DFT results

With HSE06, we obtain for As16S17 (space group P2) a computed E_gap of 2.4 eV.
Calculations on a rock-salt zirconium nitride(1 0 0) slab with RPBE yield an adsorption energy of atomic nitrogen at the GGA-RPBE level of 0.84 eV.
Calculations on Ti₂SnO₆ (space group C2/m, No. 12) with HSE06 yield a computed min. direct gap of 4.21 eV, a bandgap calculated with spin–orbit coupling (SOC) of 4.02 eV, a mass density of 5.03 g/cm3 and a formation energy with respect to competing phases of 83 meV per atom.
With r2SCAN, we obtain for a (2 0 1)-oriented surface of YS₂ (yttrium disulfide) (space group C2/m, No. 12) an IP of 6.2 eV.
Calculations on a clinopyroxene SrMnGe₂O₆(1 1 0) slab with r2SCAN yield an E_surf of 0.8 J/m².
Calculations on the (01-12) surface of Y18Cu6ZrSi5S42 (space group R3) with r2SCAN (remark: perhaps lowered by a distortion) yield an E_surf of 0.7 J/m².
With r2SCAN, we obtain for the (10-2) surface of AgZnPO4 (space group P21/c) an E_surf of 0.5 J/m².
Calculations on La₂AlTe (space group Cmcm, No. 63) with r2SCAN yield a mass density of 5.53 g/cm3, a formation energy with respect to competing phases of 26 meV per atom, an E_coh of 4.56 eV/atom and a total density of states (TDOS) at EF of 0.54 per eV per atom.